{"formula": "NbC", "sg": "Fm-3m", "case": "dissolved Mg, rich limits set by the pure elements or spontaneous vacancies, ignoring other compounds", "xc": "r²SCAN", "remark": "not checked against measurements; this route is in doubt", "activation energy for interstitial diffusion at equilibrium under Nb-rich conditions, referenced to the most stable site [eV]": 9.66, "activation energy for interstitial diffusion at equilibrium under C-rich conditions, referenced to the most stable site [eV]": 9.72}